DFT results

1. aminobenzene on an otherwise adsorbate-free Al(111) facet, 0.91 intact molecules per nm²: r²SCAN+rVV10 (remark: this method missed its lab check) adsorption energy (negative if bound) -0.91 eV
2. GaMe3 adsorbed on Si(111), with one Cl on each top Si atom, 0.87 intact molecules per nm²: ωB97M-V//r²SCAN+rVV10 (remark: not checked against measurements) adsorption energy (negative if bound) -0.42 eV
3. F(ads) on tetragonal WSi2(112), Si-terminated: optB88-vdW//rev-vdW-DF2 (remark: the same calculation in rev-vdW-DF2 missed its lab check) adsorption energy (negative if bound) -5.63 eV, formation energy (against HF(g) and H2(g)) -1.84 eV
4. Ni(iPr-dad)2 adsorbed on Ni(111), iPr-dad: 1,4-diisopropyl-1,4-diazabutadiene: rev-vdW-DF2 (remark: this method missed its lab check) adsorption energy (negative if bound) -2.09 eV, formation energy (against Ni(s), CH4(g), NH3(g) and H2(g)) 13.66 eV
5. HCl adsorbed on the Al/Rh termination of RhAl(110): optB88-vdW//rev-vdW-DF2 (remark: the same calculation in rev-vdW-DF2 missed its lab check; some starts fell apart, so it may be short-lived) adsorption energy (negative if bound) -0.28 eV
6. CH3CCH adsorbed on Cu(111): RPBE//rev-vdW-DF2 (remark: the same calculation in rev-vdW-DF2 missed its lab check) adsorption energy (negative if bound) -0.47 eV, formation energy (against CH4(g) and H2(g)) 4.50 eV
7. HNEt2 adsorbed on α-quartz SiO2(0001) with 9.7 geminal silanols per nm², 0.70 intact molecules per nm²: HSE06-D3//r²SCAN+rVV10 (remark: the same calculation in r2SCAN+rVV10 missed its lab check; at best metastable, as a reacted form is lower in r2SCAN+rVV10) adsorption energy (negative if bound) -0.78 eV
8. octafluorocyclobutane adsorbed on amorphous HfO2 with 6.7 OH per nm², 0.84 intact molecules per nm²: rev-vdW-DF2//r²SCAN+rVV10 (remark: not checked against measurements; one small patch, and a learned potential made the glass) adsorption energy (negative if bound) -0.44 eV
9. cyclo[CH(CH3)CH2CH2CH2CH2] adsorbate on the Si-terminated PtSi(011) facet (axes b < a < c): RPBE//rev-vdW-DF2 (remark: the same calculation in rev-vdW-DF2 missed its lab check) adsorption energy (negative if bound) 0.30 eV, formation energy (against CH4(g) and H2(g)) 5.15 eV
10. CO2 on Mo(110) with 5.3 preadsorbed C atoms per nm², supercell area of 1.12 nm²: RPBE//rev-vdW-DF2 (remark: the same calculation in rev-vdW-DF2 missed its lab check on clean surfaces; the surface itself rearranges; the layer has a lower arrangement that the search missed) adsorption energy (negative if bound) -1.43 eV, change in adsorption energy from the clean surface (positive if weaker) -0.85 eV
11. NH on (1×1)-H/Ru(0001), H at fcc sites, 0.99 intact molecules per nm²: rev-vdW-DF2 (remark: not checked against measurements; at best metastable, as a reacted form is lower in r2SCAN+rVV10; a bond of the surface opens) adsorption energy (negative if bound) -4.07 eV
12. SiMe3(NMe2) adsorbed on hydroxylated anatase TiO2(001), with 4.7 terminal OH per nm², 0.78 intact molecules per nm²: r²SCAN+rVV10 (remark: not checked against measurements; the real surface's reconstruction is left out; at best metastable, as a reacted form is lower in r2SCAN+rVV10) adsorption energy (negative if bound) -0.96 eV
13. SiH3(NiPr2) on Ge(100)-(2×1) with each dimer atom capped by a single H, 0.78 intact molecules per nm²: r²SCAN+rVV10 in VASP (remark: not checked against measurements) adsorption energy (negative if bound) -0.49 eV
14. SiCl4 on the bare dimer-reconstructed (100) surface of diamond, (2×1) with symmetric dimers, 0.99 intact molecules per nm²: rev-vdW-DF2//r²SCAN+rVV10 (remark: the same calculation in r2SCAN+rVV10 missed its lab check; at best metastable, as a reacted form is lower in r2SCAN+rVV10) adsorption energy (negative if bound) -0.38 eV
15. MeNH2 adsorbed on bare Rh(111), 1.01 intact molecules per nm²: rev-vdW-DF2 (remark: the same calculation in r2SCAN+rVV10 missed its lab check) adsorption energy (negative if bound) -1.34 eV
16. hexafluoroacetylacetone (enol) adsorbed on TiN(111), with a full layer of NH in the places of the next N, 1.08 intact molecules per nm²: rev-vdW-DF2 (remark: not checked against measurements; an idealized termination; a bond of the surface opens) adsorption energy (negative if bound) -0.58 eV